First-principles data

HSE06 on r²SCAN geometries gives an O atom (bonded to 2 In and 1 Zn; 2.82 Å from the defect) at interstitial H (charge -1; as H on metal; nearest metals In at 1.7 Å, Ga at 2.9 Å, In at 3.0 Å, In at 3.4 Å and In at 3.4 Å) in In-Ga-Zn oxide (amorphous, 3:1:2 metal atomic ratio) (remark: such values missed their lab check; a learned potential made the glass; usually not the lowest form at this charge) a ¹⁷O quadrupolar coupling constant C_Q of 3.77 MHz.

DFT-r2SCAN gives an O atom (bonded to 2 In, 1 Ga and 1 Zn; to 2 In and 1 Zn without the defect; 3.58 Å from the defect) at interstitial H (charge +1; as a hydroxyl; nearest metals Zn at 2.4 Å, Zn at 2.4 Å, In at 2.7 Å, In at 2.7 Å and In at 2.7 Å) in low-density amorphous InGaZnO4 (5.24 g/cm³) (remark: such values missed their lab check; a learned potential made the glass; the sign means little, as η is near 1) a ¹⁷O quadrupolar coupling constant C_Q of 2.90 MHz and a quadrupolar asymmetry of 0.95.

HSE06 on r²SCAN geometries gives an O atom (bonded to 1 Ga and 3 Zn at 1.91 to 2.23 Å) in In-Ga-Zn oxide (amorphous, 1:3:6 metal atomic ratio) (defect-free, quenched sample 2) (remark: such values missed their lab check; a learned potential made the glass) a ¹⁷O quadrupolar coupling constant C_Q of 1.50 MHz.

r²SCAN with semicore states gives an O atom (bonded to 4 Zn at 1.96 to 2.05 Å) in In-Ga-Zn oxide (amorphous, 1:1:4 metal atomic ratio) (defect-free, quenched sample 3) (remark: such values missed their lab check; a learned potential made the glass) a ¹⁷O quadrupolar coupling constant C_Q of 4.07 MHz.

LAK on r²SCAN geometries predicts that an O atom (bonded to 3 In and 1 Zn at 2.13 to 2.28 Å) in amorphous In-Ga-Zn oxide (In:Ga:Zn = 10:1:1) (defect-free, quenched sample 2) (remark: such values missed their lab check; a learned potential made the glass) has a ¹⁷O quadrupolar coupling constant C_Q of 4.18 MHz.

HSE06 on r²SCAN geometries predicts that an O atom (bonded to 1 In and 2 Ga; 3.58 Å from the defect) at interstitial H (charge -1; as a hydroxyl; nearest metals Zn at 2.5 Å, Ga at 2.5 Å, In at 2.7 Å, Ga at 2.8 Å and Ga at 2.8 Å) in In-Ga-Zn oxide (amorphous, 2:2:1 metal atomic ratio) (remark: such values missed their lab check; a learned potential made the glass; metals trap two of the electrons, and in HSE06 such forms are almost never as stable as charge +1) has a ¹⁷O quadrupolar coupling constant C_Q of 4.95 MHz.

r²SCAN with semicore states gives an O atom (bonded to 2 In and 2 Zn at 1.99 to 2.26 Å) in amorphous In-Zn oxide (In:Zn = 1:3) (defect-free, quenched sample 3) (remark: such values missed their lab check; a learned potential made the glass) a ¹⁷O quadrupolar coupling constant C_Q of 3.07 MHz.

DFT-r2SCAN gives an O atom (bonded to 3 In and 1 Ga; 3.60 Å from the defect) at interstitial H (charge -1; as a hydroxyl; nearest metals Ga at 2.4 Å, In at 2.5 Å, Ga at 2.6 Å, In at 2.6 Å and In at 2.7 Å) in amorphous In-Ga oxide (In:Ga = 2:1) (remark: such values missed their lab check; a learned potential made the glass; metals trap two of the electrons, and in HSE06 such forms are almost never as stable as charge +1) a ¹⁷O quadrupolar coupling constant C_Q of 1.60 MHz and a quadrupolar asymmetry of 0.46.

HSE06 on r²SCAN geometries predicts that an O atom (bonded to 1 In, 1 Ga and 2 Zn; 3.08 Å from the defect) at interstitial H (charge -1; as a hydroxyl; nearest metals Zn at 2.3 Å, Zn at 2.5 Å, In at 2.5 Å, In at 2.8 Å and Ga at 3.0 Å) in In-Ga-Zn oxide (amorphous, 3:1:1 metal atomic ratio) (remark: such values missed their lab check; a learned potential made the glass; metals trap two of the electrons, and in HSE06 such forms are almost never as stable as charge +1; includes a lasting rearrangement of the glass) has a ¹⁷O quadrupolar coupling constant C_Q of -1.82 MHz.

HSE06 on r²SCAN geometries gives an O atom (bonded to 3 Ga; 3.17 Å from the defect) at an O vacancy holding one H (charge -1; as H on metal; the missing O was bonded to 2 Ga and 1 Zn; nearest metals Ga at 1.7 Å, Ga at 1.9 Å, Zn at 2.4 Å, Ga at 2.6 Å and Ga at 3.7 Å) in In-Ga-Zn oxide (amorphous, 2:1:1 metal atomic ratio) (remark: such values missed their lab check; a learned potential made the glass; the structure isn't a minimum in HSE06; metals trap two of the electrons, and in HSE06 such forms are almost never as stable as charge +1) a ¹⁷O quadrupolar coupling constant C_Q of 6.01 MHz.

HSE06 on r²SCAN geometries gives an O atom (bonded to 4 In; 2.54 Å from the defect) (the higher in coupling of 2 such) at interstitial H (charge -1; as H on metal; nearest metals In at 1.7 Å, In at 2.1 Å, In at 3.1 Å, Ga at 3.2 Å and Ga at 3.4 Å) in In-Ga-Zn oxide (amorphous, 4:1:1 metal atomic ratio) (remark: such values missed their lab check; a learned potential made the glass; usually not the lowest form at this charge) a ¹⁷O quadrupolar coupling constant C_Q of 3.46 MHz.

HSE06 on r²SCAN geometries gives an O atom (neighbours Zn at 1.96 Å (which has 4 O), Zn at 2.03 Å (4 O), In at 2.05 Å (5 O), In at 2.42 Å (3 O); 3.21 Å from the defect) at an O vacancy holding one H (charge -1; as H on metal; the missing O was bonded to 1 In and 3 Zn; nearest metals Zn at 1.8 Å, Zn at 2.1 Å, In at 2.2 Å, Zn at 2.4 Å and Zn at 3.3 Å) in amorphous InZnO_x (In/Zn = 1/1) (remark: such values missed their lab check; a learned potential made the glass; it may ionize in a larger cell; metals trap two of the electrons, and in HSE06 such forms are almost never as stable as charge +1; the sign means little, as η is near 1) a ¹⁷O quadrupolar coupling constant C_Q of -2.76 MHz and a quadrupolar asymmetry of 0.89.

HSE06 on r²SCAN geometries predicts that an O atom (bonded to 1 In and 2 Ga; 2.69 Å from the defect) at an O vacancy holding one H (charge +1; as H on metal; the missing O was bonded to 3 In; nearest metals In at 2.0 Å, In at 2.1 Å, In at 2.5 Å, Ga at 3.2 Å and In at 3.5 Å) in amorphous InGaO_x (In/Ga = 1/1) (remark: such values missed their lab check; a learned potential made the glass) has a ¹⁷O quadrupolar coupling constant C_Q of 6.63 MHz.

r²SCAN with semicore states predicts that an O atom (bonded to 4 In at 2.19 to 2.22 Å) in amorphous InZnO_x (In/Zn = 2/1) (defect-free, quenched sample 2) (remark: such values missed their lab check; a learned potential made the glass) has a ¹⁷O quadrupolar coupling constant C_Q of -1.80 MHz.

DFT-r2SCAN gives an O atom (bonded to 3 In and 1 Zn; 2.92 Å from the defect) at interstitial H (charge -1; as a hydroxyl; nearest metals In at 2.3 Å, In at 2.5 Å, Zn at 2.5 Å, In at 2.6 Å and In at 2.8 Å) in amorphous In-Ga-Zn oxide (In:Ga:Zn = 4:2:3) (remark: such values missed their lab check; a learned potential made the glass; metals trap two of the electrons, and in HSE06 such forms are almost never as stable as charge +1) a ¹⁷O quadrupolar coupling constant C_Q of 1.86 MHz and a quadrupolar asymmetry of 0.87.